First-principles data

r2SCAN+rVV10 run on ordered MgTe0.8S0.2 (P3m1, no. 156) finished: density of states effective mass for electrons = 0.44 m₀, effective density of states in the conduction band at 300 K = 7.4e+18 per cm³, splitting between the lowest and second-lowest conduction bands = 0.63 eV, hole effective mass mh* = 1.4 m₀, hole DOS effective mass = 1.7 m₀, effective DOS Nv (T = 300 K) = 5.6e+19 per cm³
r2SCAN+rVV10 run on Cs2PbCu2Cl6 (C2/m, no. 12) finished: density of states effective mass for electrons = 0.39 m₀, effective density of states in the conduction band at 300 K = 6.1e+18 per cm³, splitting between the lowest and second-lowest conduction bands = 1.19 eV, hole effective mass mh* = 5.0 m₀, hole DOS effective mass = 7.3 m₀, effective DOS Nv (T = 300 K) = 4.9e+20 per cm³
r2SCAN+rVV10 run on Fr2SnCl6 (Fm-3m, no. 225) finished: density of states effective mass for electrons = 0.59 m₀, effective density of states in the conduction band at 300 K = 1.1e+19 per cm³, splitting between the lowest and second-lowest conduction bands = 3.51 eV, hole effective mass mh* = 3.0 m₀, hole DOS effective mass = 10 m₀, effective DOS Nv (T = 300 K) = 8.4e+20 per cm³
r2SCAN+rVV10 run on Na6CdBr6Cl2 (Fm-3m) finished: density of states effective mass for electrons = 0.42 m₀, effective density of states in the conduction band at 300 K = 6.9e+18 per cm³, splitting between the lowest and second-lowest conduction bands = 1.65 eV, hole effective mass mh* = 2.7 m₀, hole DOS effective mass = 9.2 m₀, effective DOS Nv (T = 300 K) = 6.9e+20 per cm³